r2SCAN gives LiMn₂N₂ in #194 a V/N of 10.4 Å³/atom.